r²SCAN run on quartz (SiO2) (#154), Si-site B neighboring Si-site Mg, charge 0, C1 symmetry, local vibrational mode: the 4th highest of 4, in a phonon gap (remark: its lab check passed, but had no case like this; may lie within the host's longitudinal optical band) finished: harmonic wavenumber = 886 cm-1, harmonic wavenumber (¹⁰B in place of ¹¹B at the defect's B) = 892 cm-1
r2SCAN+rVV10 run on p(2×2) buckled-dimer reconstruction of clean Si(100), band of the rock of CH3 bonded to C (mixed with the C-C stretch of CH3 bonded to C; N-C stretch of CH3 bonded to N; the 3rd highest in wavenumber of 4 such; 2 modes per cell) at the reacting site after the step Hf(NEtMe)4 → Hf(NEtMe)3* + NEtMe*, cell area 1.2 nm² (remark: the product may have lower forms) finished: harmonic wavenumber (intensity-weighted mean) = 1015 cm-1
rev-vdW-DF2 run on aminated monoclinic HfO2(001), with 3.8 bridging NH2 and 3.8 bridging OH per nm², band of the bend of OH bonded to two Hf (the lower in wavenumber of 2 such; 4 modes per cell), 1.1 nm² cell (remark: such values missed their lab check in r2SCAN+rVV10) finished: harmonic wavenumber (intensity-weighted mean) = 846 cm-1
r2SCAN+rVV10 run on β-Si3N4(0001) with 6.0 NH2 and 6.0 NH per nm², band of the symmetric N-H stretch of weakly hydrogen-bonded NH2 bonded to Si (5 modes per cell) at the reacting site before the step N-H* + Hf(NMe2)4 → N-Hf(NMe2)3* + HNMe2, 1.5 nm² cell (remark: such values missed their lab check in r2SCAN+rVV10) finished: harmonic wavenumber (intensity-weighted mean) = 3498 cm-1, harmonic wavenumber with D in place of H = 2529 cm-1
r2SCAN+rVV10 run on hydroxylated α-Al2O3(0001) with a bridging OH density of 15.3 nm⁻², band of the bend of OH bonded to two Al (one mode per cell) at the reacting site before the step O-MoF5* + H2O → O-MoF4(OH)* + HF (earlier: MoF6 binds at O-H and loses F as HF), cell area 1.4 nm² (remark: such values missed their lab check in r2SCAN+rVV10; less sure, as it couples to atoms that were held) finished: harmonic wavenumber = 896 cm-1
HSE06 at r2SCAN's lattice run on 4H-SiC (#186), C-site N neighboring N in an interstitial position, 4H polytype, charge 0, Cs symmetry, local vibrational mode: the 2nd highest of 5 finished: harmonic wavenumber = 1081 cm-1
GGA-PBEsol run on Ge(100)-(2×1):H with one H bonded to each Ge of every dimer, band of the rock of CH3 bonded to Si (mixed with the antisymmetric Si-C stretch of CH3 bonded to Si; the 2nd highest in wavenumber of 3 such; 2 modes per cell) at the reacting site after the step Ge-H* + SiMe3(NMe2) → Ge-SiMe3* + HNMe2, cell area 1.3 nm² (remark: the product may have lower forms) finished: harmonic wavenumber (intensity-weighted mean) = 725 cm-1
ωB97X-D3(BJ) run on gaseous GeCl2⁻, doublet, anion of: germanium dichloride finished: harmonic wavenumber (mode 1 of 3 in ascending order) = 127 cm-1, harmonic wavenumber (mode 2 of 3 in ascending order) = 288 cm-1, harmonic wavenumber (mode 3 of 3 in ascending order) = 321 cm-1